Within HSE06 (relaxed in HSE06), interstitial O in a-InGaZnO<sub>4</sub> at a reduced density of 5.24 g/cm³ (at a site where it rests at charge 0 as a peroxide ion, with O bonded to Ga at 1.93 Å, In at 2.28 Å, and O bonded to Zn at 1.96 Å, In at 2.22 Å) (remark: a learned potential made the glass; not checked against measurements, and a related check on crystals missed; one site in one model; a lower form of another sort isn't counted) is found to have a defect correlation energy U_eff of -0.66 eV.

Within r²SCAN, an O vacancy near the interface of SiO<sub>2</sub> on Si<sub>3</sub>N<sub>4</sub> (4.1 Å into the amorphous SiO2 from interface 2, at a site bonded to 2 Si) (remark: one site in one model; not converged with the cell's size; the same calculation in HSE06 missed its lab check) is found to have a spacing of the (q/q−1) and (q+1/q) charge transition levels, U_eff = ε(q/q−1) − ε(q+1/q), at q = +1 of 0.70 eV and a spacing of the (q/q−1) and (q+1/q) charge transition levels, U_eff = ε(q/q−1) − ε(q+1/q), at q = 0 of -0.24 eV.

Within HSE06 (relaxed in HSE06), O_i defect in amorphous In-Zn oxide, cation ratio In:Zn = 1:2 (at a site where it rests at charge 0 as a peroxide ion, with O bonded to Zn at 2.00 Å, Zn at 2.07 Å, In at 2.24 Å, and O bonded to In at 2.19 Å, In at 2.51 Å) (remark: a learned potential made the glass; not checked against measurements, and a related check on crystals missed; one site in one model; a lower form of another sort isn't counted) is found to have a defect correlation energy U_eff of -1.47 eV.

Within HSE06 (relaxed in HSE06), a self-trapped hole center in the peroxide configuration (q = +2) in amorphous In-Ga-Zn oxide (1:2:1 cation ratio) (on atoms within a few Å of an O site at the top of the valence band, originally bonded to Ga at 1.78 Å, Zn at 1.96 Å, In at 2.02 Å) (remark: a learned potential made the glass; not checked against measurements, and a related check on crystals missed; one site in one model; includes a lasting rearrangement of the glass) is found to have a defect correlation energy U_eff of -0.66 eV.